{"formula": "Ag₂In₂TeS₃", "sg": "C2, no. 5", "xc": "HSE06 with spin-orbit coupling where it matters, at 300 K", "valence-band DOS effective mass md* from HSE06 [m₀]": 0.68}
{"formula": "(101)-oriented Nb₆Si₅ surface", "sg": "Ibam, no. 72", "xc": "r²SCAN", "surface energy γ [J/m²]": 2.11}
{"formula": "MgB₂O₄", "sg": "C2/c, no. 15", "xc": "r²SCAN, harmonic", "frequency of the lowest-lying optic mode at the Brillouin-zone centre (r²SCAN, imaginary taken as negative) [1/cm]": 231, "largest vibrational wavenumber at the Brillouin-zone centre (r2SCAN, LO shift omitted) [1/cm]": 1144, "r2SCAN frequency of the softest cell-doubling mode (imaginary shown as negative) [1/cm]": 95, "frequency of the most unstable phonon mode from r2SCAN (negative, or 0 if all modes are stable) [1/cm]": 0, "phonon cutoff frequency from r2SCAN [1/cm]": 1284, "mean phonon wavenumber at the r²SCAN level [1/cm]": 625}
{"formula": "Y2Sc3Rh2", "sg": "C2/m", "xc": "LDA", "spin-fluctuation repulsion parameter μₛ": 0.51}
{"formula": "Cs₂ZnSnTe₄", "sg": "I4̄2m, no. 121", "xc": "r²SCAN+rVV10", "net spin moment [Bohr magnetons per atom]": 0.00}
{"formula": "GaVO₃", "sg": "R3̄, no. 148", "case": "double counting: following, bands: r2scan, kelvin: 600, wavelength: 633", "xc": "r²SCAN+DMFT at 600 K with a U on the anions, paramagnetic, at long wavelengths", "DMFT refractive index n in the long-wavelength limit": 1.96}
{"formula": "Ta2V3Si", "sg": "P63/mmc", "xc": "Eliashberg theory (on r²SCAN's linear response, with PBEsol's spin-orbit correction)", "intrinsic coherence length ξ0 (r²SCAN, SOC-corrected where applicable) [nm]": 18, "λ × mean-squared phonon energy from r2SCAN (SOC correction included, if any) [meV²]": 477, "ω_log [meV]": 19.3}
{"formula": "Sr₂SeS", "sg": "R3̄m, no. 166", "xc": "r²SCAN+rVV10, harmonic", "frequency of the lowest-lying optic mode at the Brillouin-zone centre (r²SCAN, imaginary taken as negative) [1/cm]": 106, "largest vibrational wavenumber at the Brillouin-zone centre (r2SCAN, LO shift omitted) [1/cm]": 216, "r2SCAN frequency of the softest cell-doubling mode (imaginary shown as negative) [1/cm]": 65, "frequency of the most unstable phonon mode from r2SCAN (negative, or 0 if all modes are stable) [1/cm]": 0, "phonon cutoff frequency from r2SCAN [1/cm]": 269, "mean phonon wavenumber at the r²SCAN level [1/cm]": 141}